We ran DFT-PBEsol on the (101) facet of scheelite SrWO4 (I41/a) (14.8 Å slab) and found that its CBM depth below vacuum is 1.33 eV. We ran DFT (LDA) on the (11-20) facet of MgZrSe2 (magnesium zirconium selenide) (P63/mmc) (9.3 Å slab) and found that its electron work function is 3.91 eV.